Calculated properties

amorphous SiO2 surface bearing 4.1 OH groups per nm², reaction O-H* + Mo(C6H6)2 → O-Mo(C6H6)(C6H6·H)* at a full inhibitor layer of acetic acid (bound by AcOH + OH* → C2H3O2* + H2O; 3.4 per nm²), less one molecule per cell,, surface cell area 1.45 nm², p = 10 Pa / transition-state theory on HSE06-D3(BJ)//r2SCAN+rVV10 (remark: not checked against measurements; a spectator ligand has slipped on or left its metal; a structure isn't fully relaxed; an unconfirmed saddle; one patch of a glass that a learned potential made; the product can fall back, so it assumes a further step that takes 1 s; the slab has a lower form; with estimated vibrations) / log10 of the net rate per site in s⁻¹, ignoring competing reactions (150 °C) -22.1 / log10 of the net rate per site in s⁻¹, ignoring competing reactions (250 °C) -20.6 / log10 of the net rate per site in s⁻¹, ignoring competing reactions (350 °C) -19.5
bare (0001) face of ruthenium, reaction [C4H9S]* + AlMe3 → Me* + [C4H9S]AlMe2 (AlMe3 = trimethylaluminium) at a full inhibitor layer of butanethiol (bound by BuSH → C4H9S* + ½ H2; 5.7 per nm²), surface cell area 1.57 nm², p = 10 Pa / transition-state theory on r2SCAN+rVV10 (remark: not checked against measurements; from a constrained structure, not a true saddle; the top may be a constrained point on the way into the layer; with estimated vibrations) / log10 of the net rate per site in s⁻¹, ignoring competing reactions (150 °C) -18.6 / log10 of the net rate per site in s⁻¹, ignoring competing reactions (250 °C) -14.8 / log10 of the net rate per site in s⁻¹, ignoring competing reactions (350 °C) -12.3
amorphous HfO2 with 6.7 OH per nm², reaction [C6H5N]H* + Hf(NEtMe)4 → [C6H5N]Hf(NEtMe)3* + HNEtMe (Hf(NEtMe)4 = tetrakis(ethylmethylamido)hafnium) at a full inhibitor layer of aniline (bound by aniline + OH* → C6H6N* + H2O; 4.2 per nm²), 1.19 nm² cell, gas at 10 Pa / transition-state theory on r2SCAN+rVV10 (remark: not checked against measurements; a higher saddle may lie on the way; an unconfirmed saddle; crowded by its periodic images; one patch of a glass that a learned potential made; with estimated vibrations) / log10 of the net rate per site in s⁻¹, ignoring competing reactions (150 °C) -25.5 / log10 of the net rate per site in s⁻¹, ignoring competing reactions (250 °C) -22.0 / log10 of the net rate per site in s⁻¹, ignoring competing reactions (350 °C) -19.5
amorphous Al2O3 surface bearing 7.2 OH groups per nm², reaction [C2H5O]* + Ru(tmm)(CO)3 → [C2H5O]Ru(tmm)(CO)2* + CO (Ru(tmm)(CO)3 = tricarbonyl(trimethylenemethane)ruthenium) at a full inhibitor layer of ethanol (bound by EtOH + OH* → C2H5O* + H2O; 5.4 per nm²), less one molecule per cell,, surface cell area 1.11 nm², p = 10 Pa / transition-state theory on HSE06-D3(BJ)//r2SCAN+rVV10 (remark: not checked against measurements; a spectator ligand has slipped on or left its metal; from a constrained structure, not a true saddle; one patch of a glass that a learned potential made; the separated products may be too high; the slab has a lower form; the true top may be higher; with estimated vibrations) / log10 of the net rate per site in s⁻¹, ignoring competing reactions (150 °C) -21.9 / log10 of the net rate per site in s⁻¹, ignoring competing reactions (250 °C) -18.0 / log10 of the net rate per site in s⁻¹, ignoring competing reactions (350 °C) -15.4
amorphous Si3N4, surface groups: 4.3 NH2/nm² + 4.3 NH/nm², reaction N-H* + Ti(NMe2)4 → N-Ti(NMe2)3* + HNMe2 (Ti(NMe2)4 = tetrakis(dimethylamido)titanium) at a full inhibitor layer of acetylacetone (enol) (bound by Hacac + NH2* → C5H7O2* + NH3; 3.4 per nm²), surface cell area 1.16 nm², p = 10 Pa / transition-state theory on HSE06-D3(BJ)//r2SCAN+rVV10 (remark: not checked against measurements; from a constrained structure, not a true saddle; its edge-sharing tetrahedra may be unusually reactive; one patch of a glass that a learned potential made; the final products' energy is unknown; the slab has a lower form; with estimated vibrations) / log10 of the net rate per site in s⁻¹, ignoring competing reactions (150 °C) -84.0 / log10 of the net rate per site in s⁻¹, ignoring competing reactions (250 °C) -68.7 / log10 of the net rate per site in s⁻¹, ignoring competing reactions (350 °C) -58.3
bare (110) face of tungsten, reaction [O]* + MoCl5 → Cl* + [O]MoCl4 at a full inhibitor layer of butanoic acid (bound by nPrCOOH → C4H7O* + O* + ½ H2; 4.0 per nm²), surface cell area 1.48 nm², p = 10 Pa / transition-state theory on rev-vdW-DF2//r2SCAN+rVV10 (remark: not checked against measurements; an unconfirmed saddle; with estimated vibrations) / log10 of the net rate per site in s⁻¹, ignoring competing reactions (250 °C) -2.5 / log10 of the net rate per site in s⁻¹, ignoring competing reactions (400 °C) -1.2 / log10 of the net rate per site in s⁻¹, ignoring competing reactions (550 °C) -0.3
bare (110) face of molybdenum, reaction MoO2(acac)2 → MoO(acac)2* + O* (MoO2(acac)2 = bis(acetylacetonato)dioxomolybdenum) at a full inhibitor layer of bis(dimethylamino)dimethylsilane (bound by SiMe2(NMe2)2 → SiC6H17N2* + ½ H2; 2.0 per nm²), surface cell area 1.54 nm², p = 10 Pa / transition-state theory on optB88-vdW//r2SCAN+rVV10 (remark: not checked against measurements; from a constrained structure, not a true saddle; the adsorbed precursor is ionized, so this holds only at about one per cell; the inhibitors move aside, over an unknown barrier; the product can fall back, so it assumes a further step that takes 1 s; the rate leaves out the wait in a deeper state, so may be far too fast; the top may be a constrained point on the way into the layer; with estimated vibrations) / log10 of the net rate per site in s⁻¹, ignoring competing reactions (150 °C) -5.0 / log10 of the net rate per site in s⁻¹, ignoring competing reactions (250 °C) -6.7 / log10 of the net rate per site in s⁻¹, ignoring competing reactions (350 °C) -8.5
Cu2O(100) with a bridging OH density of 5.6 nm⁻², as a model of the native oxide on Cu, reaction MoO2Br2 → MoO2Br* + Br* (with one of the surface's OH pulled off it and onto the Mo), surface cell area 1.43 nm², p = 10 Pa / transition-state theory on rev-vdW-DF2//r2SCAN+rVV10 (remark: this method missed its lab check on sticking probabilities; an electron probably moves on adsorption; its electronic state is in doubt; the product can fall back, so it assumes a further step that takes 1 s) / log10 of the net rate per site in s⁻¹, ignoring competing reactions (150 °C) 3.4 / log10 of the net rate per site in s⁻¹, ignoring competing reactions (250 °C) 0.3 / log10 of the net rate per site in s⁻¹, ignoring competing reactions (350 °C) -1.9 / log10 of the net rate per site in s⁻¹, ignoring competing reactions (450 °C) -3.5
bare TiN(100), reaction [C5H4N]* + MoCl5 → Cl* + [C5H4N]MoCl4* at a full inhibitor layer of pyridine (bound by pyridine → C5H4N* + ½ H2; 4.5 per nm²), 1.78 nm² cell, gas at 10 Pa / transition-state theory on r2SCAN+rVV10 (remark: not checked against measurements; a structure isn't fully relaxed; each molecule is taken to wait as the bound ion; from a constrained structure, not a true saddle; its electronic state is in doubt; the adsorbed precursor is ionized, so this holds only at about one per cell; the final products' energy is unknown; with estimated vibrations) / log10 of the net rate per site in s⁻¹, ignoring competing reactions (250 °C) -24.3 / log10 of the net rate per site in s⁻¹, ignoring competing reactions (400 °C) -16.4 / log10 of the net rate per site in s⁻¹, ignoring competing reactions (550 °C) -11.3
bare Cu(111), reaction Hf(NMe2)4 → Hf(NMe2)3* + NMe2* (Hf(NMe2)4 = tetrakis(dimethylamido)hafnium) at a full inhibitor layer of trichloro(propyl)silane (bound by Si(nPr)Cl3 → SiC3H7Cl2* + Cl*; 2.0 per nm²), 1.48 nm² cell, gas at 10 Pa / transition-state theory on rev-vdW-DF2//r2SCAN+rVV10 (remark: not checked against measurements; the inhibitors move aside, over an unknown barrier; the product can fall back, so it assumes a further step that takes 1 s; with estimated vibrations) / log10 of the net rate per site in s⁻¹, ignoring competing reactions (150 °C) -15.2 / log10 of the net rate per site in s⁻¹, ignoring competing reactions (250 °C) -15.8 / log10 of the net rate per site in s⁻¹, ignoring competing reactions (350 °C) -16.2